DFT results

At the PBEsol+SOC level, MnPtCu2 (P4/mmm) (at 10 GPa) shows an electronic density of states near the Fermi level (within about 0.2 eV) of 0.395 states/eV per atom, a maximum local spin moment of 3.711 μB and a maximum on-site orbital magnetic moment (absolute value) of 0.040 μB.

At the DFT-HSE06 level, Ir₈Co (I4/mmm, No. 139) shows an electronic density of states near the Fermi level (within about 0.2 eV) of 0.711 states/eV per atom.

At the WC level, Yb3InC (Pm-3m) (-1.5% uniaxial strain along [111]) (remark: doubtful: differences from other cells or methods may come from unequal k-meshes, smearings or other settings) shows an electronic density of states near the Fermi level (within about 0.2 eV) of 2.788 states/eV per atom.

According to r2SCAN+SOC, IrPd₂ (I4/mmm, No. 139) (keeping the CoPd₂ lattice) has an electronic density of states near the Fermi level (within about 0.2 eV) of 1.470 states/eV per atom.

According to DFT-PBEsol, IrCuZnGa (I4̄m2, No. 119) (+2.4% (001) biaxial strain) has an electronic density of states near the Fermi level (within about 0.2 eV) of 0.342 states/eV per atom, a Fermi-surface average of vF of 7.065 10⁵ m/s, a ΔE vs. the undeformed cell of 5.932 meV/atom and an average in-plane stress (tensile positive) of 2.688 GPa.

According to r2SCAN+SOC, L12 FePd₃ (Pm3̄m, No. 221) has an electronic density of states near the Fermi level (within about 0.2 eV) of 0.644 states/eV per atom, a maximum local spin moment of 3.505 μB and a maximum on-site orbital magnetic moment (absolute value) of 0.061 μB. Measurements on it find an ordered moment of 2.7 μB (Cu3Au type, for Fe).

At the DFT-PBEsol level, Sr2Pd4As3Sb (P-4m2) shows an electronic density of states near the Fermi level (within about 0.2 eV) of 0.512 states/eV per atom.

At the rVV10 level, ZrMo₂Se₄Te₂ (Cm, No. 8) (+3% (010) biaxial strain, out-of-plane dimension fixed) shows an electronic density of states near the Fermi level (within about 0.2 eV) of 0.524 states/eV per atom, a ΔE vs. the undeformed cell of 11.96 meV/atom and an average in-plane stress (tensile positive) of 2.399 GPa.